Simulation summary

3R-MoS$_2$ in R3m, rhombohedral, In$_{\mathrm{Mo}}$ by r²SCAN+rVV10 with HSE06 band edges (remark: this method missed its lab check) => highest stable charge q 0.00 e